First-principles data

Within SevenNet-0+D3(BJ) (machine-learned potential), orthorhombic Zn2CdSe3 (No. 36) is found to have a lowest optical phonon at the zone centre (negative if imaginary) of 44.04 cm⁻¹.
triclinic ordered CuSn0.5Si0.5H6 (No. 2) was studied in SevenNet-0 (machine-learned potential), where its formation energy equals 0.15 eV per atom.